Formula; Space group; Theory; Remark; Energy relative to the composition-weighted average of BaWS4 and CaWS4 in their I41/a forms [meV per atom]
ordered Ba0.5Ca0.5WS4; I-4, tetragonal; DFT-HSE06; doubtful: it includes the strain energy of another functional's geometry; 13.21